Computed values

monoclinic Ta9Sn2Pb (C2/m), -2.4% (100) biaxial strain / PET-OMAD-S (machine-learned potential) / lowest optical phonon frequency at Γ (imaginary shown as negative) 54.48 cm-1
orthorhombic Sn3ZnO4 (Amm2), -3% (001) biaxial strain, out-of-plane dimension fixed / HSE06+D3 / lowest optical phonon frequency at Γ (imaginary shown as negative) 80.85 cm-1